We ran r2SCAN-D4/SMD//B3LYP-D4 with no outer waters and a literature proton hydration energy on the [WO2Cl(OH)(H2O)2]/[WOCl(OH)3(H2O)]⁻ couple in aqueous solution (remark: the same calculation in ωB97M-V/SMD missed its lab check; the method's mean absolute error on like measurements is 0.26 V) and found that its standard electrode potential relative to the standard hydrogen electrode (SHE) is -0.71 V.
When the aqueous reduction half-cell reaction [TiF(OH)3(H2O)2] + H⁺ + e⁻ ⇌ [TiF(OH)2(H2O)3] is calculated with r2SCAN-D4/SMD//B3LYP-D4 with no outer waters (remark: the same calculation in ωB97M-V/SMD missed its lab check; the method's mean absolute error on like measurements is 0.26 V), the standard electrode potential relative to the standard hydrogen electrode (SHE) is -0.96 V.
When the aqueous half-reaction [Cu(NH3)3(H2O)3]³⁺ + e⁻ ⇌ [Cu(NH3)3(H2O)2]²⁺ + H2O is calculated with ωB97M-V/SMD//B3LYP-D4 with no outer waters and a literature proton hydration energy (remark: this method missed its lab check; the method's mean absolute error on like measurements is 0.49 V), the standard electrode potential relative to the standard hydrogen electrode (SHE) is 3.01 V.
When the electrode reaction [TeO2F3(OH)]²⁻ + 2H⁺ + 2e⁻ ⇄ [TeOF3(OH)]²⁻ + H2O (aqueous) is calculated with r2SCAN-D4/SMD//B3LYP-D4 with no outer waters (remark: the same calculation in ωB97M-V/SMD missed its lab check; the method's mean absolute error on like measurements is 0.26 V), the standard electrode potential relative to the standard hydrogen electrode (SHE) is 0.89 V.
We ran ωB97M-V/C-PCM//B3LYP-D4 with no outer waters and a literature proton hydration energy on the aqueous half-reaction [MoO2F(OH)(H2O)2] + e⁻ ⇌ [MoOF(OH)3(H2O)]⁻ (remark: the same calculation in ωB97M-V/SMD missed its lab check) and found that its standard electrode potential relative to the standard hydrogen electrode (SHE) is 0.07 V.
When the aqueous reduction half-cell reaction [TiCl(OH)3(H2O)2] + H⁺ + e⁻ ⇌ [TiCl(OH)2(H2O)3] is calculated with ωB97M-V/SMD//B3LYP-D4 with no outer waters (remark: this method missed its lab check; the method's mean absolute error on like measurements is 0.49 V), the standard electrode potential relative to the standard hydrogen electrode (SHE) is -0.10 V.